HSE gives Ag2HgSiSe3Te [Cm, No. 8] ((010) plane strained biaxially by +0.75%) a calculated band gap of 0.76 eV.